At the r²SCAN+SOC level, the (11-20) hexagonal SnAl2 surface (P6222, no. 180) (film thickness 11.2 Å) (remark: doubtful: it includes the strain energy of another functional's geometry) shows a surface energy per unit area of 0.4 J m⁻².